DFT results

[r2SCAN] AgAlCu4 (space group F-43m) (remark: without LO-TO splitting): highest phonon wavenumber at q = 0 (without LO–TO splitting) = 354 cm⁻¹
[HSE06] HfRh4SiZn2 (space group P4/mmm): calculated energy gap = 0.00 eV
[PET-OMAD-S (machine-learned potential)] ClLaTe (space group P4/nmm) (remark: without LO-TO splitting): highest phonon wavenumber at q = 0 (without LO–TO splitting) = 212 cm⁻¹
[r2SCAN] CoCu8 (space group I4/mmm): lowest zone-center optical phonon frequency (negative if imaginary) = 141.3 cm⁻¹
[rVV10] GeH2S (space group Cm) (remark: doubtful): lowest zone-center optical phonon frequency (negative if imaginary) = 57.31 cm⁻¹
[PBEsol] Co3GePtSi3 (space group R3): density of electronic states g(E) within roughly 0.2 eV on either side of the Fermi level = 0.456 states/eV per atom, GH = 78.65 GPa, isotropic Young's modulus in the Voigt–Reuss–Hill (VRH) scheme = 210.5 GPa, elastic modulus C11 = 321.6 GPa, elastic modulus C12 = 161.6 GPa, elastic modulus C13 = 159.6 GPa
[PBEsol] Sc2InAl2N5 (space group R-3m): lowest zone-center optical phonon frequency (negative if imaginary) = 99.69 cm⁻¹, ⟨ε∞⟩ = 8.589, direction-averaged lattice contribution to the thermal conductivity at 300 K = 11.10 W/mK, in-plane (⊥ c) lattice thermal conductivity at 300 K = 13.56 W/mK, c-axis phonon thermal conductivity κph at T = 300 K = 6.173 W/mK, Tr(κL)/3 at 300 K with zero isotopic mass variance = 11.11 W/mK
[mBEEF] Te2V (space group P-3m1) (remark: doubtful: the cells may be in different spin or electronic states, so their differences needn't come from the stated change): density of electronic states g(E) within roughly 0.2 eV on either side of the Fermi level = 0.622 states/eV per atom, mean magnitude of the group velocity on the Fermi surface = 2.978 10⁵ m/s, spin polarization near the Fermi level = 65.17 %, maximum site-projected spin moment = 1.804 Bohr magnetons
[HSE06] VAuAl (space group P63/mmc) (remark: not the ground state): ΔHf = -0.53 eV/atom
[r2SCAN] Al4As3Ga2N3 (space group Pmm2): lowest zone-center optical phonon frequency (negative if imaginary) = 64.45 cm⁻¹
[r2SCAN] Ni2Si (space group P4/nmm) (remark: doubtful: the average over energy may be far from the value at the Fermi level itself, and can even change the other way): density of electronic states g(E) within roughly 0.2 eV on either side of the Fermi level = 0.195 states/eV per atom
[rev-vdW-DF2] AlBN2 (space group Pm) (remark: without LO-TO splitting): highest phonon wavenumber at q = 0 (without LO–TO splitting) = 1388 cm⁻¹